Task: estimate the r2SCAN+rVV10 result for Cl adsorbed on clean Rh(100), coverage 10.5 nm⁻² (1.15 nm² cell) (remark: from a provisional projection; its electronic state is in doubt; r2SCAN+rVV10's magnetism here may be an artefact).
Answer: arithmetic mean of the Cl-Rh ICOHP over added Cl atoms bonded to 2 Rh -2.13 eV and mean ICOBI per Cl–Rh bond, added Cl with 2 Rh neighbours 0.31